Task: estimate the HSE06 on r2SCAN geometries result for an O atom (bonded to 1 In, 2 Ga and 1 Zn; 3.00 Å from the defect) at interstitial H (charge -1; as H on metal; nearest metals Ga at 1.6 Å, Zn at 3.0 Å, In at 3.0 Å, Zn at 3.1 Å and Ga at 3.2 Å) in amorphous InGaZnO4 generated with a cooling rate of 270 K/ps (remark: such values missed their lab check; a learned potential made the glass; usually not the lowest form at this charge; includes a lasting rearrangement of the glass).
Answer: NQCC C_Q for ¹⁷O -2.51 MHz

Task: estimate the LAK on r2SCAN geometries result for an O atom (bonded to 2 In, 1 Ga and 1 Zn; to 1 In, 1 Ga and 1 Zn without the defect; 3.44 Å from the defect) at interstitial H (charge -1; as a hydroxyl; nearest metals Ga at 2.4 Å, Zn at 2.5 Å, In at 3.1 Å, Ga at 3.4 Å and Zn at 3.7 Å) in amorphous In-Ga-Zn-O (In:Ga:Zn = 1:3:2) (remark: such values missed their lab check; a learned potential made the glass; it may ionize in a larger cell; metals trap two of the electrons, and in HSE06 such forms are almost never as stable as charge +1).
Answer: NQCC C_Q for ¹⁷O -1.78 MHz

Q: What does LAK on r2SCAN geometries give for an O atom (bonded to 1 In and 2 Ga; 3.75 Å from the defect) at interstitial H (charge -1; as H on metal; nearest metals In at 1.9 Å, In at 2.0 Å, Ga at 2.6 Å, In at 2.9 Å and Ga at 3.4 Å) in a-InGaO (In:Ga = 1:1) (remark: such values missed their lab check; a learned potential made the glass; usually not the lowest form at this charge; includes a lasting rearrangement of the glass)?
A: The NQCC C_Q for ¹⁷O is 5.57 MHz.

Task: estimate the LAK on r2SCAN geometries result for an O atom (bonded to 1 In and 2 Zn; 2.06 Å from the defect) at an O vacancy holding two H (charge +2; as one H on metal and a hydroxyl; the missing O was bonded to 1 Ga and 2 Zn; nearest metals Ga at 1.8 Å, Zn at 1.9 Å, Zn at 2.9 Å, Ga at 3.3 Å and Zn at 3.4 Å) in amorphous In-Ga-Zn oxide (In:Ga:Zn = 1:1:4) (remark: such values missed their lab check; a learned potential made the glass).
Answer: NQCC C_Q for ¹⁷O -3.15 MHz

Task: estimate the LAK on r2SCAN geometries result for an O atom (bonded to 2 In and 1 Ga; 3.33 Å from the defect) at an O vacancy (charge +2; the missing O was bonded to 3 In; nearest metals In at 2.5 Å, In at 2.5 Å, In at 2.5 Å, In at 3.3 Å and Zn at 3.4 Å) in amorphous In-Ga-Zn-O (In:Ga:Zn = 2:1:2) (remark: such values missed their lab check; a learned potential made the glass; includes a lasting rearrangement of the glass).
Answer: NQCC C_Q for ¹⁷O 2.60 MHz

Q: What does LAK on r2SCAN geometries give for an O atom (bonded to 3 Ga; to 3 Ga and 1 Zn without the defect; 3.31 Å from the defect) at an O vacancy (charge 0; the missing O was bonded to 1 Ga and 2 Zn; nearest metals Zn at 1.3 Å, Ga at 1.8 Å, Zn at 2.8 Å, Ga at 3.0 Å and Zn at 3.1 Å) in a-GaZnO (Ga:Zn = 2:1) (remark: such values missed their lab check; a learned potential made the glass; includes a lasting rearrangement of the glass)?
A: The NQCC C_Q for ¹⁷O is 3.11 MHz.

Q: What does LAK on r2SCAN geometries give for an O atom (bonded to 3 In; to 3 In and 1 Ga without the defect; 2.76 Å from the defect) at interstitial H (charge +1; as a hydroxyl; nearest metals In at 2.6 Å, In at 2.6 Å, In at 2.7 Å, Ga at 2.8 Å and Ga at 2.9 Å) in amorphous In-Ga-Zn-O (In:Ga:Zn = 3:1:2) (remark: such values missed their lab check; a learned potential made the glass)?
A: The NQCC C_Q for ¹⁷O is 3.27 MHz.

Q: What does r²SCAN give for an O atom (bonded to 2 Ga and 1 Zn at 1.84 to 1.96 Å) in amorphous In-Ga-Zn-O (In:Ga:Zn = 1:1:2) (quenched, defect-free, sample ID 4) (remark: such values missed their lab check; a learned potential made the glass)?
A: The NQCC C_Q for ¹⁷O is 5.56 MHz and the η (EFG) is 0.43.

Q: What does LAK on r2SCAN geometries give for an O atom (bonded to 2 In and 2 Ga; 3.42 Å from the defect) at interstitial H (charge -1; as a hydroxyl; nearest metals In at 2.8 Å, In at 2.8 Å, In at 2.9 Å, In at 3.0 Å and In at 3.1 Å) in amorphous In-Ga-Zn oxide (In:Ga:Zn = 2:1:1) (remark: such values missed their lab check; a learned potential made the glass; it may ionize in a larger cell; metals trap two of the electrons, and in HSE06 such forms are almost never as stable as charge +1; includes a lasting rearrangement of the glass)?
A: The NQCC C_Q for ¹⁷O is -2.80 MHz.

Q: What does HSE06 on r2SCAN geometries give for an O atom (bonded to 2 Ga and 1 Zn; 3.25 Å from the defect) at interstitial H (charge +1; as a hydroxyl; nearest metals In at 2.6 Å, In at 2.6 Å, In at 3.0 Å, Ga at 3.2 Å and In at 3.8 Å) in amorphous In-Ga-Zn-O (In:Ga:Zn = 3:1:1) (remark: such values missed their lab check; a learned potential made the glass)?
A: The NQCC C_Q for ¹⁷O is 3.52 MHz.

Task: estimate the r²SCAN result for an O atom (bonded to 4 Zn at 1.98 to 2.08 Å) in a-GaZnO (Ga:Zn = 1:5) (quenched, defect-free, sample ID 2) (remark: such values missed their lab check; a learned potential made the glass).
Answer: NQCC C_Q for ¹⁷O -2.90 MHz and η (EFG) 0.78

Q: What does HSE06 on r2SCAN geometries give for an O atom (bonded to 1 In and 3 Zn; 3.95 Å from the defect) at interstitial H (charge -1; as a hydroxyl; nearest metals Zn at 2.4 Å, Zn at 2.5 Å, Zn at 2.5 Å, Ga at 2.7 Å and In at 2.8 Å) in amorphous In-Ga-Zn-O (In:Ga:Zn = 5:1:6) (remark: such values missed their lab check; a learned potential made the glass; it may ionize in a larger cell; metals trap two of the electrons, and in HSE06 such forms are almost never as stable as charge +1; includes a lasting rearrangement of the glass; the sign means little, as η is near 1)?
A: The NQCC C_Q for ¹⁷O is -3.21 MHz.

Q: What does LAK on r2SCAN geometries give for an O atom (bonded to 1 In and 2 Ga; 3.79 Å from the defect) at interstitial H (charge +1; as a hydroxyl; nearest metals In at 2.6 Å, In at 2.7 Å, In at 2.8 Å, Ga at 2.9 Å and In at 3.5 Å) in amorphous In-Ga oxide (In:Ga = 3:1) (remark: such values missed their lab check; a learned potential made the glass)?
A: The NQCC C_Q for ¹⁷O is 5.70 MHz.